We ran HSE03 on a (100) slab of RuCoNi in No. 107 (film thickness 10.2 Å) and found that its DOS within ~0.2 eV of E_F is 0.407 states/eV per atom, its spin polarization near E_F is -32.15 % and its largest single-site spin moment (m_max) is 2.322 μ_B.

We ran vdW-DF3-opt1 on YNi₂Al₂ in No. 139 and found that its DOS within ~0.2 eV of E_F is 0.665 states/eV per atom.

We ran DFT-PBEsol on a neutral Si antisite on the Pt site (SiPt) (5-fold site) in La₂Pt₃AgSi₄ in No. 115 (supercell size: 40 atoms) and found that its DOS within ~0.4 eV of E_F is 0.403 states/eV per atom.

We ran DFT-PBEsol on a (112̄0) slab of In₂Ga₃AsSb₄ in No. 160 (film thickness 4.4 Å) and found that its computed E_g (direct) is 1.336 eV.

We ran hybrid DFT (HSE06) on a Bi atom occupying a Ta lattice site (BiTa) in L12 TaCo₃ (on 1 of 8 sublattice sites) and found that its DOS within ~0.4 eV of E_F is 0.342 states/eV per atom.

When a neutral P antisite on the Ta site (PTa) in TaNb₅As₂P₄ in No. 1 (supercell size: 48 atoms) is calculated with DFT-PBEsol, the computed HOMO-LUMO gap is 0.000 eV.

We ran AM05 on Mg₂Cd₆TeSSe₆ in No. 1 (remark: doubtful: it includes the strain energy of another functional's geometry) and found that its mixing enthalpy with respect to Cm MgCd₃SSe₃ and Cm MgCd₃TeSe₃ is 0.164 meV per atom.

When Cs₃K₂AgBi₂ in No. 12 is calculated with MGGAC, the computed electronic band gap is 1.56 eV.

We ran r2SCAN+rVV10 on TaV3Se10 in Pm (remark: doubtful: it includes the strain energy of another functional's geometry) and found that its mixing enthalpy with respect to Pmmn V₂Se₅ and Pmmn Ta₂Se₅ is 4.045 meV per atom.

We ran SG4 on Sc4Ni3PtPd4Zn2Cd2 in Fmm2 (remark: doubtful: it includes the strain energy of another functional's geometry) and found that its mixing enthalpy with respect to P4̄m2 Sc₂Pt₂Pd₂ZnCd and P4̄m2 Sc₂Ni₂Pd₂ZnCd is 2.817 meV per atom.

When Pt9ZnIn2 in P4/mmm is calculated with MS1, the DOS within ~0.4 eV of E_F is 0.657 states/eV per atom.

We ran DFT (r2SCAN) on a neutral Te vacancy (VTe) (site 4 of 6) in HgZn₅Te₆ in No. 156 (supercell size: 36 atoms) and found that its computed largest E_g near the Fermi energy is 0.818 eV and its computed HOMO-LUMO gap is 0.818 eV.

When the (001) surface of SrY2F8 in C2 (5.1 Å film) is calculated with TM (remark: doubtful: it includes the strain energy of another functional's geometry), the surface energy is 0.72 J/m2.

When Al substituting for In in InB4P5 in Imm2 (1 in 5) is calculated with hybrid DFT (HSE06), the DOS within ~0.4 eV of E_F is 0.013 states/eV per atom.

We ran DFT (r2SCAN) on Ca₃Ag₂Zn₂P₄ in No. 164 and found that its DOS within ~0.4 eV of E_F is 0.073 states/eV per atom.

When La3InSn3 in P-1 is calculated with r2SCAN+SOC, the DOS within ~0.4 eV of E_F is 0.642 states/eV per atom.

We ran hybrid DFT (HSE06) on Fe₄Co₃PtNi₂ in No. 99 (remark: doubtful: it includes the strain energy of another functional's geometry) and found that its formation energy per atom is -0.29 eV per atom.

When Rh₄Ni₃Ge in No. 139 is calculated with vdW-DF-C09, the net magnetization is 0.13 μB/atom.

We ran HISS on a (010) slab of Ag₄Al₃ in No. 8 (film thickness 7.4 Å) (remark: doubtful: it includes the strain energy of another functional's geometry) and found that its surface energy is 0.95 J/m2.

When the (110) surface of ZrRuRhGa in F-43m (11.0 Å film) is calculated with r2SCAN+SOC, the computed electronic band gap is 0.00 eV.

We ran rVV10 on a sheet of Hf₅S₅Se₃Te₂ in No. 8 (layer count 1) and found that its energy of cleavage is 0.36 J/m2.

We ran HSE06+D3(BJ) on a neutral Hf interstitial in Hf2Sn2S5Se3 in P3m1 (48-atom cell, from the pure elements) (remark: doubtful: it includes the strain energy of another functional's geometry) and found that its E_f is -1.07 eV.

When a sheet of ThNAt in No. 129 (2-layer stack) is calculated with rVV10, the energy of cleavage is 0.37 J/m2.

We ran DSH on an Al atom occupying a Ga lattice site (AlGa) in BaGa₂B₂O₇ in No. 63 (on 1 of 4 sublattice sites) and found that its computed largest E_g near the Fermi energy is 8.293 eV and its computed HOMO-LUMO gap is 8.293 eV.

When ScTiSnN in No. 186 is calculated with DFT (r2SCAN), the DOS within ~0.2 eV of E_F is 0.469 states/eV per atom.

When Ca₈CuNi₃ in No. 6 is calculated with BEEF-vdW, the DOS within ~0.4 eV of E_F is 0.802 states/eV per atom.

When Pb substituting for In (site 1 of 3) in Rh4NiIn5 in P4/mmm (1 in 20) is calculated with PET-MAD-S 1.6 (machine-learned potential), the substitution energy is 1.33 eV.

We ran DFT (r2SCAN) on a (100) slab of lithium zirconate in No. 65 (film thickness 6.3 Å) and found that its ionization energy is 4.56 eV.

When RbCdSbBr₂Cl₄ in No. 5 is calculated with DFT (LDA) (remark: doubtful: it includes the strain energy of another functional's geometry), the formation energy per atom is -1.31 eV per atom.

When Mn₅Rh in No. 189 is calculated with hybrid DFT (HSE06), the DOS within ~0.2 eV of E_F is 0.842 states/eV per atom.

We ran DFT-PBEsol on a neutral H interstitial defect (Hᵢ) in Nb₂Mo₃ in No. 123 (molybdenum-rich, 40 atoms/cell) and found that its E_f is -0.14 eV.

When Cu₄SiGeSe₆ in No. 8 is calculated with DFT (r2SCAN), the volume per atom is 21.1 Å³ per atom.